CdMgTe₂ (space group #38) by r2SCAN and r2SCAN+rVV10 -> static permittivity 8.5
SnHfSr₂O₆ (space group #14), holes by HSE06 + SOC -> Seebeck coefficient at 900 K (doping 1e+18 per cm³) 882 μV/K, Seebeck coefficient at 900 K (doping 1e+19 per cm³) 684 μV/K, Seebeck coefficient at 900 K (doping 1e+20 per cm³) 486 μV/K, Seebeck coefficient at 900 K (doping 1e+21 per cm³) 289 μV/K
α-NbO2 (space group I41/a) by r2SCAN + SOC (remark: The undoped crystal's own electrons and holes change the coefficient by 10 μV/K or more up to 10¹⁹ per cm³ at 600 K and up to 10²⁰ at 900 K, and the second set's often at heavier doping and lower temperature too. Those values, of which some even have their sign reversed, hang on the gap, and on giving electrons and holes the same relaxation time. r2SCAN usually makes a gap too narrow. HSE06 gives these bands a gap of 1.49 eV; The holes are so heavy that they may hop rather than move in bands, which the calculation assumes) -> undoped Seebeck coefficient (a, 600 K) -442 μV/K, undoped Seebeck coefficient (a, 900 K) -268 μV/K, undoped Seebeck coefficient (c, 600 K) -57 μV/K, undoped Seebeck coefficient (c, 900 K) -92 μV/K
Ti₂GeO₆ (space group #136), electrons by HSE06 + SOC -> highest power factor over relaxation time (300 K) 7.3 ×10¹⁰ W/(m K² s), highest power factor over relaxation time (600 K) 20 ×10¹⁰ W/(m K² s), highest power factor over relaxation time (900 K) 33 ×10¹⁰ W/(m K² s)